Simulation summary

crystal & space group & method & Pu local moment [μB] \\
\hline
trigonal Pu2CN4 & P-3m1 & DFT (r2SCAN) & 3.66 \\